Calculated properties

[r2SCAN with HSE06 band edges] Sr6ZrO8 (space group #225), Sr_Zr (remark: further charges may be stable): unpaired electrons (charge 0) = 2, unpaired electrons (charge -1) = 1, unpaired electrons (charge -2) = 0.00
[r2SCAN+rVV10 with HSE06 band edges] WS2 (space group #187), Re_W, 2h (1/3, 2/3, z) site with z = 0.32: unpaired electrons (charge +1) = 0.00, unpaired electrons (charge 0) = 1, unpaired electrons (charge -1) = 0.00
[r2SCAN with HSE06 band edges] CaGa2Se4 (space group #70), V_Se, site multiplicity 32, Wyckoff letter h, frac. coords 0.0 0.25 0.66 (remark: further charges may be stable): unpaired electrons (charge +2) = 0.00, unpaired electrons (charge 0) = 0.00, unpaired electrons (charge -1) = 1, unpaired electrons (charge -2) = 0.00
[r2SCAN+rVV10 with HSE06 band edges] ordered In0.5Ga0.5As (space group #122), V_Ga: unpaired electrons (charge +1) = 0.00, unpaired electrons (charge -1) = 0.00, unpaired electrons (charge -2) = 1, unpaired electrons (charge -3) = 0.00
[r2SCAN with HSE06 band edges] BaSi(PO4)2 (space group C2/m), Ba vacancy: unpaired electrons (charge -1) = 1, unpaired electrons (charge -2) = 0.00
[r2SCAN with HSE06 band edges] Ca3WO6 (space group R-3), W vacancy, site 3a at 0 0 0 (remark: further charges may be stable): unpaired electrons (charge -4) = 0.00
[r2SCAN with HSE06 band edges] SrSc2F8 (space group C2/m), interstitial F: unpaired electrons (charge +1) = 0.00, unpaired electrons (charge 0) = 1, unpaired electrons (charge -1) = 0.00
[r2SCAN+rVV10 with HSE06 band edges] Pb2Ti3O8 (space group #12), Ti_i (remark: further charges may be stable): unpaired electrons (charge +4) = 0.00, unpaired electrons (charge +3) = 1
[r2SCAN with HSE06 band edges] CaPdP2O7 (space group Imma), Co on Pd's site (remark: further charges may be stable): unpaired electrons (charge 0) = 3
[r2SCAN with HSE06 band edges] AgCuCdSiSe4 (space group I-4), In on Cd's site: unpaired electrons (charge +1) = 0.00, unpaired electrons (charge 0) = 1
[r2SCAN with HSE06 band edges] ScInO3 (space group #148), Sc_i (remark: further charges may be stable): unpaired electrons (charge +3) = 0.00, unpaired electrons (charge +2) = 1
[r2SCAN+rVV10 with HSE06 band edges] h-BN (space group P63/mmc), P on N's site: unpaired electrons (charge +1) = 1, unpaired electrons (charge 0) = 0.00, unpaired electrons (charge -1) = 1, unpaired electrons (charge -2) = 0.00
[r2SCAN+rVV10 with HSE06 band edges] WMoS4 (space group P-6m2), W vacancy: unpaired electrons (charge 0) = 0.00, unpaired electrons (charge -1) = 1, unpaired electrons (charge -2) = 2
[r2SCAN with HSE06 band edges] AgCuAl2Se4 (space group I-42m), Si on Al's site: unpaired electrons (charge +1) = 0.00, unpaired electrons (charge 0) = 1, unpaired electrons (charge -1) = 0.00
[r2SCAN with HSE06 band edges] β-SnB4O7, Sb_Sn (remark: further charges may be stable): unpaired electrons (charge +1) = 0.00, unpaired electrons (charge 0) = 1, unpaired electrons (charge -1) = 0.00
[r2SCAN+rVV10 with HSE06 band edges] ScOCl (space group #59), V_O: unpaired electrons (charge +2) = 0.00, unpaired electrons (charge +1) = 1, unpaired electrons (charge 0) = 0.00, unpaired electrons (charge -1) = 1, unpaired electrons (charge -2) = 2
[r2SCAN with HSE06 band edges] Sr2Ge3O8 (space group #12), La_Sr: unpaired electrons (charge +1) = 0.00, unpaired electrons (charge 0) = 1, unpaired electrons (charge -1) = 0.00
[r2SCAN with HSE06 band edges] WSb2O6 (space group #2), N_O, 2i position, fractional coordinates 0.02, 0.74, 0.94: unpaired electrons (charge +3) = 0.00, unpaired electrons (charge +2) = 1, unpaired electrons (charge +1) = 0.00, unpaired electrons (charge -1) = 0.00
[r2SCAN+rVV10 with HSE06 band edges] CdSe (space group #186), Ag_Cd, on the 2b lattice site, (x, y, z) = (1/3, 2/3, 0.25) (remark: further charges may be stable): unpaired electrons (charge 0) = 1, unpaired electrons (charge -1) = 0.00
[r2SCAN+rVV10 with HSE06 band edges] Hf2TeS6 (space group #12), V_S, 4i position, fractional coordinates 0.49, 0, 0.74: unpaired electrons (charge +2) = 0.00, unpaired electrons (charge 0) = 0.00, unpaired electrons (charge -1) = 1, unpaired electrons (charge -2) = 0.00
[r2SCAN with HSE06 band edges] Sr2CaWO6 (space group #14), F_O, site multiplicity 4, Wyckoff letter e, coordinates 0.27 0.73 0.45 (remark: further charges may be stable): unpaired electrons (charge +1) = 0.00, unpaired electrons (charge 0) = 1
[r2SCAN with HSE06 band edges] Li3BN2 (space group #14), V_N, site multiplicity 4, Wyckoff letter e, coordinates 0.49 0.2 0.13 (remark: further charges may be stable): unpaired electrons (charge +1) = 0.00, unpaired electrons (charge 0) = 1, unpaired electrons (charge -1) = 0.00, unpaired electrons (charge -2) = 1
[r2SCAN with HSE06 band edges] SrMgP3O2N5 (space group #14), La_Sr (remark: further charges may be stable): unpaired electrons (charge +1) = 0.00, unpaired electrons (charge 0) = 1
[r2SCAN+rVV10 with HSE06 band edges] BaCu2GeSe4 (space group #152), Sb_Ge: unpaired electrons (charge +1) = 0.00, unpaired electrons (charge 0) = 1, unpaired electrons (charge -1) = 0.00
[r2SCAN+rVV10 with HSE06 band edges] CsSbH2Cl8 (space group #2), Sb_i (remark: further charges may be stable): unpaired electrons (charge +3) = 0.00, unpaired electrons (charge +2) = 1, unpaired electrons (charge +1) = 0.00, unpaired electrons (charge 0) = 1, unpaired electrons (charge -1) = 0.00
[r2SCAN with HSE06 band edges] K2NiF4-type Ba2ZrO4, Ba_i (remark: further charges may be stable): unpaired electrons (charge +2) = 0.00, unpaired electrons (charge +1) = 1
[r2SCAN with HSE06 band edges] half-Heusler YPdSb (space group F-43m), O on Sb's site: unpaired electrons (charge 0) = 1, unpaired electrons (charge -1) = 0.00
[r2SCAN+rVV10 with HSE06 band edges] Zn2SnSe4 (space group #82), Se_i: unpaired electrons (charge +2) = 0.00, unpaired electrons (charge +1) = 1, unpaired electrons (charge 0) = 0.00
[r2SCAN+rVV10 with HSE06 band edges] rock-salt LaP (space group #225), V_La (remark: further charges may be stable): unpaired electrons (charge +2) = 1
[r2SCAN+rVV10 with HSE06 band edges] MgSnAsP (space group #24), V_Mg: unpaired electrons (charge +2) = 0.00, unpaired electrons (charge +1) = 1, unpaired electrons (charge 0) = 0.00, unpaired electrons (charge -2) = 0.00
[r2SCAN with HSE06 band edges] Ca2Al2O5 (space group Fmmm), Mg on Al's site, site 8g at 0.32 0 0 (remark: further charges may be stable): unpaired electrons (charge 0) = 1, unpaired electrons (charge -1) = 0.00
[r2SCAN+rVV10 with HSE06 band edges] zinc-blende MgSe (space group #216), Co_Mg (remark: further charges may be stable): unpaired electrons (charge +1) = 4, unpaired electrons (charge 0) = 3, unpaired electrons (charge -1) = 2